First-principles data

a free-standing (111) film of 5 cation layers cut from polar orthorhombic (Pca21) ZrO2, polar axis c, with 4 × (O replaced by NH) on each face per 46 Å² cell by r2SCAN on r2SCAN+rVV10 geometries (remark: not checked against measurements; sensitive to the arrangement of H) => vacuum level difference between the polar faces (positive minus negative) -1.27 eV
lone Zn adatom on a single pseudomorphic Zn layer supported on Cu(111) by RPBE (remark: the same calculation in r2SCAN+rVV10 missed its lab check on metal adatoms; the added element's arrangement is assumed) => adsorption energy relative to the free atom (negative = bound) -0.014 eV
the gas-phase dissociation ScCl2(OMe) → ScCl2 + OCH3 by B2GP-PLYP-D3(BJ)//ωB97X-D3(BJ) (remark: not checked against measurements) => ΔE_diss(0 K) 5.30 eV
wurtzite-structure AlN with an overall cation-site Sc fraction of 41.7% and the dopants placed only in every other basal plane, variable-cell relaxation to zero stress, Al28Sc20N48 supercell by r2SCAN+rVV10 => longitudinal wave velocity along the c axis at constant electric displacement 8.69 km/s
In-Ga-O in the amorphous phase (In:Ga at. ratio 3:1), O atom (bonded to 2 In and 1 Ga; 3.73 Å from the defect) at interstitial H (charge -1; as H on metal; nearest metals In at 1.8 Å, In at 1.9 Å, Ga at 2.8 Å, Ga at 3.0 Å and Ga at 3.7 Å) by r2SCAN (remark: such values missed their lab check; a learned potential made the glass; usually not the lowest form at this charge) => oxygen-17 quadrupolar coupling C_Q 5.72 MHz, asymmetry parameter of the nuclear quadrupole interaction 0.06
vacuum-separated Hf0.5Zr0.5O2 (-111) slab containing 6 cation layers and constructed from the monoclinic structure (space group P21/c), Hf/Zr/Hf/Zr plane sequence, bare faces by r2SCAN on r2SCAN+rVV10 geometries (remark: not checked against measurements) => surface energy γ (mean of both faces) 1.20 J/m², relative energy with the bulk monoclinic (P21/c) phase set to zero 273.5 meV per cation, unsigned vacuum potential jump ΔV_vac between opposite faces 0.01 eV
amorphous In-Zn oxide (In:Zn = 1:1), O atom (neighbours Zn at 1.85 Å (which has 3 O), In at 2.09 Å (5 O), Zn at 2.10 Å (4 O), Zn at 2.22 Å (4 O); 2.76 Å from the defect) at an O vacancy (charge 0; the missing O was bonded to 2 In and 3 Zn; nearest metals Zn at 1.7 Å, In at 2.0 Å, Zn at 2.2 Å, Zn at 2.6 Å and In at 2.6 Å), 1 eV broadening, energy scale calibrated to ZnO's measured peak by LAK with a full core hole on r2SCAN geometries (remark: not checked against measurements; a learned potential made the glass) => O K-edge absorption intensity at the top of peak 1 of 3 (as a cross section) 0.96 Mb, O K-edge XANES peak height (absolute cross section, 2nd of 3 peaks) 0.72 Mb, maximum cross-section of the 3rd of 3 peaks in the O K-edge absorption spectrum 0.41 Mb
HfO2, antipolar o-phase (Pbca), Ca on 3.12% of cation sites, 1.56% of O sites vacant for charge compensation and another 1.56% of O sites vacant without compensation, cell and ions relaxed to zero stress, single Hf31CaO62 SQS cell by r2SCAN+rVV10 => mean net Bader charge of Ca 1.58 e, mean net Bader charge of Hf 2.69 e, mean net Bader charge of O -1.37 e
wurtzite AlN co-doped with Ga (16.7% of cation sites) and Y (16.7% of cation sites), cell and ions relaxed to zero stress, single Al32Ga8Y8N48 SQS cell by PBEsol => static dielectric constant perpendicular to c at fixed strain 10.06, κ33 (static, fixed strain) 12.23
the reaction SiH2I2* → SiH2I* + I* on Ru/Si-terminated CsCl-type RuSi(110) by rev-vdW-DF2 (remark: this method missed its lab check; it probably has a faster way to split; only an estimate, as no saddle converged) => ETS − EIS, with the adsorbed reactant as initial state 0.14 eV, saddle-point energy with respect to the gaseous reactant -1.75 eV
CH3NCH(ads) → CH3NC(ads) + H(ads) on C54-TiSi2(131) (Si/Ti termination, a < b < c) by r2SCAN+rVV10//rev-vdW-DF2 (remark: not checked against measurements) => energy change of the surface reaction, each species adsorbed on its own 0.56 eV
O vacancy near the interface of amorphous SiO2 on single-layer MoS2, a-SiO2 side, 2.7 Å from interface 1, site with 2 Si nearest neighbors by HISS (remark: one site in one model; shallow levels aren't counted) => energetically favoured charge state with the Fermi level at the valence-band maximum of single-layer MoS2 2 e, q_stable (EF = E_CBM of monolayer MoS2) 0.00 e
reaction IrCp(CO)2* → Ir(CO)2* + (Cp)* on Ir(211) by RPBE//rev-vdW-DF2 (remark: a pose with a barely broken bond is lower; the barrier may be too low, as DFT didn't follow the whole path; it probably has a faster way to split; an earlier saddle may be higher; the top lies below the separated reactants or products) => ETS − EIS, with the adsorbed reactant as initial state -0.19 eV
the asymmetric 27.8° grain boundary (2 -8 7)/(-10 4 1) (Σ13) in bcc Mo by r2SCAN => largest interstitial void radius (void center to nearest nucleus) 2.12 Å
structurally rearranged model of a-Si3N4 with F and NH species, one impact of a neutral 50 eV Ar atom, incident along the normal, on a line that passes 1.77 Å from H 0.7 Å above the top and 1.30 Å from N at the top, slab at 0 K by r2SCAN+rVV10 on r2SCAN geometries (remark: not checked against measurements; a longer run might end differently; one trajectory, not a mean; a learned potential made the glass) => post-impact energy of the relaxed slab and all species leaving it, kinetic energy excluded, with respect to the original slab and the isolated projectile 6.62 eV
the aqueous cleavage of the Si-N bond of Si(NH2)3-N(CH3)2 (a cluster model of SiCN) by HF with H3O⁺, 3 further explicit waters, etchant at 1 mol/L, its parts already together, an alternative to the lowest path found, associative path by ωB97M-V/SMD//B3LYP-D4 (remark: this method missed its lab check; ωB97M-V's Si-N barriers are far below those from measured etch rates) => ΔG‡(25 °C, largest rise from reactants or any earlier minimum) 42.7 kJ/mol
AlMe2Cl adsorbed on a free monolayer of WSe2, non-dissociative adsorption, θ = 0.66 nm⁻² by RPA@PBEsol//r2SCAN+rVV10 (remark: not checked against measurements; counts from the monomer, though the vapour can be largely dimers) => E_slab+ads − E_slab − E_ads,free -0.45 eV
Ga-Zn-O in the amorphous phase (Ga:Zn at. ratio 5:1), O atom (neighbours Ga at 1.81 Å (which has 3 O), Ga at 1.88 Å (4 O), Ga at 1.97 Å (5 O); 1.96 Å from the defect) at an O vacancy holding one H (charge 0; as H on metal; the missing O was bonded to 3 Ga; nearest metals Ga at 1.6 Å, Ga at 1.7 Å, Ga at 1.9 Å, Zn at 3.2 Å and Ga at 3.3 Å) by HSE06 on r2SCAN geometries (remark: not checked against measurements; a learned potential made the glass; this form is never the stable one in HSE06) => Fermi contact coupling A_iso of ¹⁷O -38.9 MHz, ¹⁷O hyperfine principal value (smallest in magnitude) -22.5 MHz, ¹⁷O hyperfine principal value (intermediate in magnitude) -23.0 MHz, ¹⁷O hyperfine tensor eigenvalue of greatest magnitude -71.2 MHz
Sr2Pb3 [P4/mbm], r2SCAN structure by r2SCAN with spin–orbit coupling + Boltzmann transport with a constant mean free path (remark: the same calculation in r2SCAN missed its lab check) => low-field Hall coefficient R0 for H ∥ a at T = 295 K -0.649 ×10⁻¹⁰ m³/C, ordinary Hall resistivity per unit field ρH/B at 295 K for weak B along c (negative for electron-like conduction) 11.7 ×10⁻¹⁰ m³/C, ordinary ⟨RH⟩ (295 K, B → 0, orientation average) 3.46 ×10⁻¹⁰ m³/C
In-Ga-Zn oxide (amorphous, 1:4:1 metal atomic ratio), Ga atom (neighbours O at 1.78, 1.81 and 1.87 Å; nearest metal Ga at 2.90 Å; 1.55 Å from the defect) at an O vacancy (charge +1; the missing O was bonded to 1 In and 2 Ga; nearest metals Ga at 1.5 Å, Ga at 1.8 Å, In at 2.2 Å, Ga at 3.4 Å and In at 3.4 Å) by LAK on r2SCAN geometries (remark: not checked against measurements; a learned potential made the glass; the isotropic part lacks core polarization; this form is never the stable one in HSE06) => isotropic ⁶⁹Ga hyperfine interaction A_iso 762 MHz, ⁶⁹Ga hyperfine tensor principal component with the smallest absolute value 702 MHz, gallium-69 principal hyperfine parameter A of intermediate magnitude 709 MHz, largest-magnitude ⁶⁹Ga A-tensor principal component 874 MHz
amorphous SiO2 with 4.1 OH per nm², etch step (*O)2Si(OH)2 + H2O(g) + H2O(g) → (*O)Si(OH)3 + *OH + H2O(g) (H2O breaking the Si-O back bond, with a second H2O as the proton's relay; once the site has reacted with 1 H2O), at the Si that starts bonded to O at 1.61, O at 1.63, O at 1.63 and O at 1.63 Å, whose 1.63 Å bond breaks, 1.45 nm² cell by rev-vdW-DF2//r2SCAN+rVV10 (remark: not checked against measurements; one patch of a glass that a learned potential made; one site of one small amorphous model; the surface is metastable, as it has a lower form) => energy of co-adsorption of both molecules prior to reaction (exothermic negative) -1.38 eV, net energy change from isolated reactants to isolated products -0.29 eV, rxn energy (sep. reactants → sep. products, best site found) -0.39 eV, relative energy of the adsorbed product state (separated reactants = 0) -0.80 eV, desorption energy of the gas-phase product 0.51 eV
ceria (CeO2) [Fm-3m], As on O's site by DD-RSH-CAM (remark: r2SCAN misplaces the host's 4f levels; an unsure finite-size correction; this method missed its lab check) => transition level ε(+7/+5) measured from the VBM 2.14 eV, transition level ε(+7/+5) measured down from the CBM 3.00 eV
gaseous Si3Cl8, name: octachlorotrisilane by ωB97M-V//ωB97X-D3(BJ) => Cl 3p weight in the hole orbital created by vertical ionization 56 %, Si 3p weight in the hole orbital created by vertical ionization 30 %, Si 3s weight in the hole orbital created by vertical ionization 7 %, ionized-orbital character not attributable to occupied free-atom shells (vertical ionization) 6 %, rms radius of the hole orbital for vertical ionization 2.6 Å
cubic GaAs, substitutional nitrogen on the arsenic site neighboring a missing arsenic atom, lowest-energy configuration for each charge state by DD-r2SCAN => lowest principal value of the force dipole tensor at defect charge q = +3, Fermi level at the top of the valence band (positive when it dilates the crystal) -4.6 eV, middle principal elastic dipole moment at charge +3, Fermi level at VBM (sign convention: positive expands the crystal) -3.2 eV, P1 in the +3 charge state for EF = Ev (elastic dipole principal values ordered P1 ≥ P2 ≥ P3, positive for dilatation of the crystal) 2.0 eV